Computed values

| crystal | case | functional | remark | ²⁹Si isotropic hyperfine coupling constant [MHz] | ²⁹Si anisotropic hyperfine parameter b (with A∥ = a + 2b) [MHz] |
|---|---|---|---|---|---|
| diamond cubic Si | pair made of substitutional aluminum and an interstitial chromium atom, charge 0, spin 5/2, about C3v symmetry, nucleus: Si with 4 Si at 2.32 to 2.41 Å and 1 Cr at 2.50 Å, 2.5 Å from the atom with the most spin, mean of 3 alike | HSE06 | the isotropic part lacks core polarization | 9.09 | 0.59 |